Computed values

Compound  Space group  System  Theory  Remark  Result
monoclinic (P21/c) Hf0.5Zr0.5O2 with La on 6.25% of the cation sites and Ta on 6.25% of the cation sites  -  clamped to the polar phase's (001) plane at 0% biaxial strain, in its own lowest orientation, one quasi-random Hf14Zr14La2Ta2O64 cell  r2SCAN+rVV10  -  effective coordination number of lanthanum 6.6; average bond distance of La to its bonded neighbors 2.350 Å; effective coordination number of hafnium 6.6; average bond distance of Hf to its bonded neighbors 2.128 Å; effective coordination number of zirconium 6.7; average bond distance of Zr to its bonded neighbors 2.142 Å
α-quartz SiO2(10-10) with 7.6 vicinal silanols per nm²  -  band of the Si-O stretch of OH bonded to Si (mixed with the motion of the slab's own bonds; the lower in wavenumber of 2 such; 5 modes per cell), computational cell 1.3 nm² in area  r2SCAN+rVV10  such values missed their lab check in r2SCAN+rVV10  position of the band's lowest-lying mode in the harmonic approximation 897 cm^-1; upper end of the band's harmonic frequency range 919 cm^-1
gaseous InCpMe  -  name: (cyclopentadienyl)(methyl)indium  binary-encounter-Bethe (BEB) theory on Hartree-Fock orbitals with an ωB97M-V threshold  not checked against measurements  total electron-impact ionization cross section at 8 eV 0.272 Å²; total electron-impact ionization cross section at 10 eV 1.23 Å²; total electron-impact ionization cross section at 12 eV 2.52 Å²; total electron-impact ionization cross section at 15 eV 4.35 Å²; total electron-impact ionization cross section at 20 eV 8.12 Å²; total electron-impact ionization cross section at 30 eV 13.4 Å²
tetragonal (P42/nmc) HfO2 with Si on 6.25% of the cation sites  -  clamped to the polar phase's (001) plane at 0% biaxial strain, in its own lowest orientation, one quasi-random Hf30Si2O64 cell  DFT-PBEsol  not checked against measurements; the tetragonal cell is distorted, and is tetragonal only on average  shortest pseudocubic lattice parameter 4.988 Å; intermediate edge length of the pseudocubic cell 5.036 Å; largest of the three pseudocubic cell lengths 5.265 Å
Al  Fm3̄m, No. 225  crystal surface cut parallel to the (11 1̄ 1) plane, stepped surface with (100) terraces, unreconstructed  DFT-PBEsol  not checked against measurements  work function Φ 4.26 eV
clean Ru(0001)  -  reaction BuNH2 → C4H10N* + H* (by N-H scission; BuNH2 = butylamine), 1.01 nm² of surface per supercell  RPBE//r2SCAN+rVV10  r2SCAN+rVV10 missed its lab check on barriers  activation barrier relative to the adsorbed state 1.29 eV; transition-state level, with the zero of energy at the separated reactants 1.03 eV
the gas-phase dissociative ionization e⁻ + TiCl2(NMe2)2 → TiCl2(NMe2)⁺ + NMe2 + 2 e⁻  -  -  B2GP-PLYP-D3(BJ)//ωB97X-D3(BJ)  not checked against measurements  reaction threshold energy from thermochemistry at 0 K 10.77 eV
gaseous YOBr⁺  -  doublet, cation of: bromooxoyttrium  ωB97X-D3(BJ)  -  net atomic charge of yttrium in the Hirshfeld scheme 1.33 e; net atomic charge of oxygen in the Hirshfeld scheme -0.24 e; net atomic charge of bromine in the Hirshfeld scheme -0.10 e; Hirshfeld ρs(Y) 0.04; Hirshfeld ρs(O) 0.93; Hirshfeld ρs(Br) 0.03
vacancy-compensated Sr-doped Pca2₁ ZrO₂, Sr on 3.12% of cation sites and vacancies on 1.56% of O sites  -  (001) film, in-plane biaxial strain -3%, a single quasi-random Zr₃₁SrO₆₃ configuration  r2SCAN+rVV10  -  volumetric mass density 6.205 g cm⁻³; effective infrared-active mode frequency 324 cm^-1
Y adatom on free-standing tetravacancy graphene (missing one C and its 3 nearest neighbours)  -  -  RPBE on r2SCAN+rVV10 geometries  the same calculation in r2SCAN+rVV10 missed its lab check  E_bind at the most favourable binding site, free-atom reference, positive when bound 4.16 eV; transition-state energy for penetration relative to the free atom -3.55 eV; lowest-energy-site energy with respect to an adatom on the pristine monolayer -3.21 eV; energy at the top of the pass-through path measured from the adatom state on the pristine monolayer -2.60 eV
indium zinc oxide (amorphous, 1 In per 2 Zn)  -  O atom (bonded to 1 In and 3 Zn at 1.96 to 2.11 Å), defect-free quenched configuration #1  r2SCAN with semicore states  such values missed their lab check; a learned potential made the glass  electric quadrupole coupling constant C_Q of the O-17 nucleus -1.76 MHz
wurtzite AlN  P63mc  Si on N's site, net spin 0 μB at charge +5 and 1 μB at charge +4, in a metastable form at charge +4  DD-r2SCAN  the same atoms are lower as another defect; it has rearranged away from the named sites; one charge is never the lowest (negative U); an unsure charge correction  generalized coordinate change ΔQ, charge states +5/+4 7.21 amu^½ Å; largest atom displacement on changing charge state, +5/+4 0.95 Å
wurtzite-phase ZnO  -  biaxially strained (-2%) (0001) film, coherent polarization reversal through the layered hexagonal phase  RPA@r2SCAN on r2SCAN+rVV10 geometries  not checked against measurements  transition-state energy for polarization switching, relative to the initial polar state 415.8 meV per formula unit
Ir(111)-(2×2)-O (θ = 1/4, fcc sites)  -  N atom (in C6H19N3Si; bonded to H, 2 C and Si) of reacted SiH(NMe2)3 (rearranged), adsorption density 0.98 nm⁻²  PBEsol ΔSCF on r2SCAN+rVV10 geometries  not checked against measurements; other products may be lower; the hole is probably overscreened in this small cell  work-function-corrected N 1s BE shift (adsorbate-free surface Φ added) relative to N coordinated to 2 C and one Si in tris(dimethylamino)silane (TDMAS) vapor 2.67 eV
diamond cubic Si  -  tantalum interstitial, charge 0, spin 1/2, about C3v symmetry, nucleus: Si with 4 Si at 2.32 to 2.35 Å, 4.84 Å from the atom with the most spin  DD-PBE0 on HSE06 geometries  sensitive to the k-mesh; the isotropic part lacks core polarization  ²⁹Si isotropic hyperfine coupling constant -49.6 MHz; ²⁹Si dipolar hyperfine coupling T (A∥ = a_iso + 2T) -4.47 MHz
CoSi₂  Fm3̄m, No. 225  free-standing [110] nanowire (d = 0.62 nm), periodic Co₃Si₆ cell of 9 atoms, current parallel to the wire, at 300 K  PBEsol on rescaled r2SCAN geometries  not checked against measurements; functionals differ widely on its moments; the k-mesh may miscount a channel  ballistic conductance Gb 2.90 G₀; ballistic conductance per unit area 0.752 ×10¹⁵ S/m²; area-normalized ballistic conductance relative to bulk 0.935; ratio of electrical conductivity to that of the bulk for a common constant relaxation time 0.512; ratio of majority-spin to total ballistic conductance 43 %
hydroxylated In₂O₃ (bixbyite) (111), 3.4 bridging OH/nm^2  -  reaction OH* + MeSO3H → O3SMe* + H2O (surface group's replacement), slab model with a 1.78 nm² lateral cell  RPBE//r2SCAN+rVV10  not checked against measurements; a barrierless path may exist; a higher saddle may lie on the way; a lower path may exist; the product isn't quite the equation's; the saddle covers only a later part of the step  Ea from the start of the path 0.09 eV; ΔE‡ measured from the infinitely separated reactants -0.89 eV; Ea,rev (from adsorbed products) 0.10 eV; overall reaction barrier, maximum energy rise from any state to a subsequent state, including product desorption 0.43 eV
gas-phase ligand exchange Ir(acac)(CO)2 + Al(CH3)2Cl → IrCl(CO)2 + Al(acac)(CH3)2  -  acac: acetylacetonate  ωB97M-V//ωB97X-D3(BJ)  -  transmission coefficient κ (Eckart tunneling, highest TS, 100 °C) 1; transmission coefficient κ (Eckart tunneling, highest TS, 200 °C) 1; transmission coefficient κ (Eckart tunneling, highest TS, 300 °C) 1; transmission coefficient κ (Eckart tunneling, highest TS, 400 °C) 1
gaseous SiMe3(NHMe)⁺  -  doublet, cation of: trimethyl(methylamino)silane  ωB97X-D3(BJ)  -  highest methyl ligand spin population (Hirshfeld) 0.03; Hirshfeld spin population on the methylamido ligand 0.90
Cl-adsorbed TiN(100) (θ = 2.8 Cl/nm², initially adsorbate-free surface)  -  reaction Cl(g) → Cl(surface), periodic surface cell, 0.71 nm² in area  RPBE//r2SCAN+rVV10  not checked against measurements  mean reaction energy between zero coverage and this coverage -3.44 eV
3C-SiC  F4̄3m, No. 216  barium at the silicon position, defect conc. 1E20/cm3, q = +2, 4 unpaired e⁻, excl. free-carrier scattering  HSE06 (partly with r2SCAN force constants) + T-matrix and Boltzmann transport  the same calculation in r2SCAN missed its lab check on dopants that give free carriers; the defect's scattering is probably a little low; leaves out scattering by the defect's spin or reorientation  mean phonon-defect scattering rate at 2 THz (force-constant perturbation only) 0.79 ns⁻¹; mean phonon-defect scattering rate at 3 THz (force-constant perturbation only) 5.3 ns⁻¹; mean phonon-defect scattering rate at 4 THz (force-constant perturbation only) 29 ns⁻¹; mean phonon-defect scattering rate at 6 THz (force-constant perturbation only) 350 ns⁻¹; mean phonon-defect scattering rate at 8 THz (force-constant perturbation only) 150 ns⁻¹; mean phonon-defect scattering rate at 12 THz (force-constant perturbation only) 84 ns⁻¹
layered hexagonal GaN doped with 33.3 cat% La, held flat  -  epitaxially strained to the (0001) plane of the wurtzite phase at +2% biaxial strain, single Ga₃₂La₁₆N₄₈ SQS  r2SCAN+rVV10  -  volume per cation site 29.80 Å^3; c/a ratio 1.605; average in-plane stress (positive = tensile, negative = compressive) -2.7 GPa
shorted capacitor of wurtzite Al0.67Sc0.33N (0001) on Pt(111) and under Ti-ended TiN(111)  -  8 cation planes thick, ordered alloy with zigzag chains of the rarer cation, fcc Pt and rock-salt TiN strained to fit the film, abrupt single-domain model  spin-polarized r2SCAN+rVV10 on geometries relaxed without spin  not checked against measurements; the top electrode is strained by up to 5.6%  up-polarity energy with respect to down polarity 2.90 J m-2
amorphous 3:1:1 indium-gallium-zinc oxide  -  Zn atom (bonded to 5 O at 1.92 to 2.21 Å), defect-free quenched configuration #4  HSE06 on r2SCAN geometries  such values missed their lab check; a learned potential made the glass  QCC C_Q for Zn-67 -26.8 MHz
α-GaN  -  boron interstitial, charge state +3  PBEsol (partly with r2SCAN force constants) + T-matrix  not checked against measurements; the defect's scattering is probably a little low; a weak resonance can come from the cell's size; from a small supercell, whose images affect the defect strongly; rough, as an atom is too loosely held to be harmonic; the force constants are rough  resonant frequency of phonon–defect scattering 1.3 THz
gas-phase fragmentation of PtOF⁺ to O⁺ and neutral PtF  -  -  ωB97M-V//ωB97X-D3(BJ)  not checked against measurements  dissociation energy D_0 6.88 eV
amorphous In-Zn oxide (In:Zn = 1:1)  -  O atom (of a hydroxyl; neighbours Zn at 1.99 Å (which has 4 O), In at 2.20 Å (6 O), In at 2.27 Å (6 O); H at 1.023 Å; 1.02 Å from the defect) at interstitial H (charge -1; as a hydroxyl; nearest metals Zn at 2.0 Å, In at 2.4 Å, In at 2.7 Å, In at 2.7 Å and In at 3.0 Å)  HSE06 ΔSCF on r2SCAN geometries  a learned potential made the glass; metals trap two of the electrons, and in HSE06 such forms are almost never as stable as charge +1; without the cell's charged background, about 0.2 eV higher per unit of positive charge  EB(O 1s) − ⟨EB(O 1s, defect-free film)⟩ 0.64 eV
Pt2Si  I4/mmm  Pt-Si divacancy  DFT (r2SCAN)  this method missed its lab check on diffusion in compounds; a lower path may exist  migration energy Em (∥ c) 1.39 eV; activation enthalpy for diffusion parallel to c, ΔHf + ΔHm, at stoichiometry and 300 °C 3.71 eV; migration barrier along the c axis relative to the lowest metastable state on the path 1.15 eV
a-InGaZnO₄ surface, OH coverage 6.9 nm⁻²  -  reaction O-H* + O-GaMe2* → (O)2GaMe* + CH4 (later ligand exchange; following O-H* + GaMe3 → O-GaMe2* + CH4; the grafted Ga is bonded to two O of the surface), slab model with a 1.16 nm² lateral cell  HSE06-D3(BJ)//r2SCAN+rVV10  r2SCAN+rVV10 missed its lab check on barriers; one patch of a glass that a learned potential made; other bonds change too  activation barrier 1.38 eV; Ea,rev (from adsorbed products) 0.95 eV; overall reaction barrier, maximum energy rise from any state to a subsequent state, including product desorption 1.46 eV
hydroxylated monoclinic HfO₂(1̄11) surface (2.3 terminal OH/nm², 2.3 bridging OH/nm²)  -  surface Hf atom (bonded to 6 O, and to C of the adsorbate; 1.5 Å below the adsorbate-free surface's top heavy atom; one of 2 alike) beside intact adsorbed MgCp2, adsorption density 0.76 nm⁻²  HSE06 ΔSCF on r2SCAN+rVV10 geometries  its lab check passed, but had no case like this; partly dissociated, with a bond stretched by over 18%; less sure for a transition metal in a compound  ΔEB(Hf 4f7/2) relative to the substrate line 0.01 eV
HNMe2 adsorbed on β-Si3N4(0001) with 6.0 OH and 6.0 NH per nm²  -  adsorbed as the whole molecule, 0.67 per square nanometre  r2SCAN+rVV10  not checked against measurements; the surface is metastable, as it has a lower form  Ead (negative values indicate attraction to the surface) -0.85 eV
gaseous MnH(CO)5⁺  -  doublet, cation of: pentacarbonylhydridomanganese  ωB97X-D3(BJ)  -  minimum Hirshfeld spin population on a single CO ligand -0.02; maximum net Hirshfeld spin population (α − β) on one metal-bound CO 0.05